Task: estimate the revTPSS result for Nb₂TiN₃ [#139] (at the lattice parameters of Hf₂TiN₃).
Answer: density of states within about 0.2 eV of the Fermi level 0.498 states/eV per atom

Q: What does rigid-ion Morse (force field) give for cubic BaZrO3 [Pm-3m] (-2% uniaxial strain along [111])?
A: The energy relative to the unstrained cell is 4.034 meV/atom and the uniaxial stress, positive in tension is -4.352 GPa.

Q: What does RPBE give for SnPbGe₂ [#160] (uniaxial [0001] strain of -0.5%)?
A: The density of states within about 0.2 eV of the Fermi level is 0.139 states/eV per atom, the energy relative to the unstrained cell is 0.149 meV/atom and the uniaxial stress, positive in tension is -0.323 GPa.

Q: What does PBE+D3(BJ) give for SnBi2P2I2 [R3m] (at 6 GPa)?
A: The lattice constant a is 3.788 Å, the lattice constant c is 43.01 Å, the density is 7.947 g/cm³, the mean distance to the nearest neighbour is 2.849 Å, the shortest distance from Bi to its first shell of neighbours is 2.652 Å and the longest distance from Bi to its first shell of neighbours is 3.296 Å.

Task: estimate the GGA-PBE result for SiGe [#166] (at the lattice parameters of SiSn) (remark: doubtful).
Answer: density of states within about 0.2 eV of the Fermi level 0.052 states/eV per atom

Task: estimate the revPBE result for SnWO₅ [#107].
Answer: volume 20 Å³/atom

Q: What does r²SCAN give for SnGe [#119]?
A: The density of states within about 0.2 eV of the Fermi level is 0.395 states/eV per atom and the mean Fermi velocity is 13.12 10⁵ m/s.

Task: estimate the GGA-PBEsol result for BaHfGe2O7 [Imma].
Answer: energy of formation -2.4 eV/atom